| Compound | Symmetry | System | Method | Result |
|---|---|---|---|---|
| La4AsSe3 | I4/mmm, #139 | (100) surface plane, La4AsSe3-terminated, with La4AsSe3 beneath | r²SCAN+rVV10 | E_vac − E_F 2.40 eV |
| SrRu2Zn2B | P4/mmm | (001) surface, ending in Sr over Zn and, on the other side, ending in Zn over Ru2B | r²SCAN | mean specific surface energy 1.11 J/m^2; average isotropic surface stress (positive = tensile) 0.8 N/m |
| Ba2Pt3O8 | C2/m, #12 | - | r²SCAN | V/N 15.3 Å3/atom |
| CaVO3 | C2/m, #12 | (110) surface plane, Ca-terminated, with 2 O beneath | r²SCAN | E_vac − E_F 2.79 eV |